According to HSE06 hybrid DFT, Nb10FeCo (I4/mmm) has an electronic density of states near the Fermi level (within about 0.4 eV) of 0.825 states/eV per atom, a spin polarization near the Fermi level of 11.48 %, a largest single-site spin moment (m_max) of 2.892 μ_B and an E_mix (ref. Nb₅Fe and Nb₅Co, both P4/mmm) of -90.87 meV atom⁻¹.

According to SevenNet-l3i5 (machine-learned potential), MoFe2InN (P4/mmm) has an E_f of 0.03 eV/atom.

At the r2SCAN meta-GGA level, Ba₂ZrSnO₆ (R3̄) shows an atomic volume of 14.5 Å³ per atom.

According to AM05, Ga3N2As (P3m1) (-2% biaxial strain in the (10-10) plane) has an electronic density of states near the Fermi level (within about 0.4 eV) of 0.085 states/eV per atom.